DFT results

r2SCAN+rVV10 run on trigonal ordered Mg₀.₂Zn₀.₈Te [P3m1] finished: flatness of the equilibrium shape = 1